According to r²SCAN, LiCe2N3 (Immm) has a principal EFG component Vzz at the Li site of -0.37 ×10²¹ V/m², an EFG asymmetry parameter η at the Li site of 0.30, a magnitude of e²qQ/h at the Li site of 0.356 MHz, a frequency of the uppermost Li NQR line of 0.180 MHz, a principal EFG component Vzz at the Ce site of 6.53 ×10²¹ V/m² and an EFG asymmetry parameter η at the Ce site of 0.49.
At the r²SCAN level, LiPmPtSn (F-43m) shows a distance between the nearest lithium and promethium atoms of 2.95 Å, a distance between the nearest lithium and tin atoms of 2.95 Å and a distance between the nearest promethium and platinum atoms of 2.95 Å.
According to r2SCAN+rVV10, KSnAsS5 (Pbam) has a dNN(S–S) of 2.03 Å, a distance between the nearest arsenic and sulfur atoms of 2.23 Å, a distance between the nearest tin and sulfur atoms of 2.50 Å and a distance between the nearest potassium and sulfur atoms of 3.13 Å.
According to r²SCAN, orthorhombic Sn2CoY (Immm) has an Y 4d electron count per atom (filled states) of 2.2, an Y 4d-band center vs. EF (occupied states) of -2.32 eV, a Co 3d electron count per atom (filled states) of 8.1, a Co 3d-band center vs. EF (occupied states) of -1.26 eV, a Sn 5s electron count per atom (filled states) of 1.4 and a Sn 5s-band center vs. EF (occupied states) of -7.63 eV.
According to r²SCAN, trigonal Zn2Ni3Ge (P-3m1) has a modulus of rigidity (G) of 43.2 GPa, a Young's modulus of 120 GPa, a Poisson's coefficient ν of 0.38, a theoretical density of 8.95 g/cm³, a bulk modulus of 173 GPa and a universal anisotropy index A^U of 11.
According to r2SCAN+U, rhombohedral NiHgO2 (R-3m) has a theoretical min. direct gap of 1.42 eV and a theoretical band-gap energy (incl. SOC) of 1.43 eV.
According to r²SCAN, Ti6NiPt5 (C2/m) has a Ti-3d N(EF) per eV per Ti atom of 0.86, a Ni-3d N(EF) per eV per Ni atom of 0.56 and a Pt-5d N(EF) per eV per Pt atom of 0.22.
According to r²SCAN, rhombohedral Li8PoO6 (R-3) has an electron effective mass for density of states calculations of 2.3 mₑ, a NC (300 K) of 8.6e+19 per cm³, a gap to the next-higher conduction band of 0.49 eV, an effective mass (holes) of 6.5 mₑ, a m*_DOS,h of 13 mₑ and a hole effective density of states (Nv) at 300 K of 1.2e+21 per cm³.
At the r2SCAN+U level, doubly ordered perovskite WNiYNaO6 shows an average on-site plus induced spin moment μs per Ni of 2 μ_B.
According to r²SCAN, monoclinic Rh3Tb2Si5 (C2/c) has a volume-normalised absorption cross-section of a small spherical particle in water over 400–700 nm of 14 μm²/μm³ and a volume-normalised absorption cross-section of a small spherical particle in water over 700–1350 nm of 6.0 μm²/μm³.
According to r2SCAN+rVV10 shifted to the HSE06 gap, triclinic TaTe2Br6 (P-1) has a long-wavelength refractive index of 2.71, an optical dielectric constant of 7.34, a refractive index at a wavelength of 589 nm of 2.69, an optical anisotropy Δn in the long-wavelength limit of 0.608, a Δn at 589 nm of 0.530 and a threshold energy for direct absorption of 1 per micrometer of 1.36 eV.
At the r2SCAN+rVV10 shifted to the HSE06 gap level, orthorhombic C8H2N10O9 (Fdd2) shows a long-wavelength refractive index of 1.82, an optical dielectric constant of 3.33, a refractive index at a wavelength of 589 nm of 1.89, an optical anisotropy Δn in the long-wavelength limit of 0.403, a Δn at 589 nm of 0.468 and a νd of 17.
According to r²SCAN, tetragonal AgCu8 (I4/mmm) has a volume-normalised absorption cross-section of a small spherical particle in water over 400–700 nm of 28 μm²/μm³ and a volume-normalised absorption cross-section of a small spherical particle in water over 700–1350 nm of 1.1 μm²/μm³.
According to r²SCAN, hexagonal Sc4GeSiN2 (P-6m2) has a principal EFG component Vzz at the Ge site of -23.7 ×10²¹ V/m², an EFG asymmetry parameter η at the Ge site of 0.00, a magnitude of e²qQ/h at the Ge site of 112 MHz, a frequency of the uppermost Ge NQR line of 18.7 MHz, a principal EFG component Vzz at the Si site of -9.26 ×10²¹ V/m² and an EFG asymmetry parameter η at the Si site of 0.00.
According to r²SCAN, monoclinic Ag2Ca3Ba2 (C2/m) has a density of states at the Fermi level of 0.74 per eV per atom.
At the r²SCAN level, monoclinic GaCoHf2 (P21/m) shows a density of states at the Fermi level with spin-orbit coupling of 0.51 per eV per atom.
According to r2SCAN+rVV10, monoclinic CdPb2BaBr8 (P2/m) has a theoretical min. direct gap of 3.10 eV and a theoretical band-gap energy (incl. SOC) of 2.61 eV.
At the r²SCAN level, orthorhombic Ir2LaB2 (Fddd) shows a spectral reflectance R(λ) at 450 nm of 46 %, a spectral reflectance R(λ) at 550 nm of 39 %, a spectral reflectance R(λ) at 633 nm of 35 % and a spectral reflectance R(λ) at 650 nm of 34 %.
According to r²SCAN, rhombohedral Pd2Rh7La3 (R-3m) has a dNN(Rh–Rh) of 2.66 Å, a distance between the nearest rhodium and palladium atoms of 2.69 Å, a distance between the nearest lanthanum and rhodium atoms of 3.05 Å and a distance between the nearest lanthanum and palladium atoms of 3.08 Å.
According to r2SCAN+rVV10, monoclinic Pd3Ta4Se16 (C2/m) has a Pd 4d electron count per atom (filled states) of 8.8, a Pd 4d-band center vs. EF (occupied states) of -4.08 eV, a Ta 5d electron count per atom (filled states) of 3.7, a Se 4p electron count per atom (filled states) of 4.3 and a Se 4p-band center vs. EF (occupied states) of -3.45 eV.
At the r²SCAN level, Ta2GaB (P63/mmc) shows a spectral position of the reflectivity minimum of 440 nm and a reflectivity at the bottom of the spectral dip of 43 %.
At the r2SCAN+rVV10 level, Rb2Tl2CdBr6 (C2/m) shows an electron effective mass along [010] of 0.43 mₑ, an effective electron mass at 3° to the [101] direction of 0.58 mₑ and an effective electron mass at 3° to the [10−1] direction of 4.6 mₑ.
At the r²SCAN level, orthorhombic Ga9Rh4Sc11 (Cmmm) shows a (ρλ)_max (worst transport axis) of 57.6 ×10⁻¹⁶ Ω m².
According to r2SCAN+U, monoclinic Ti3Mn2O8 (C2/m) has a stiffness matrix element C46 of -24.3 GPa.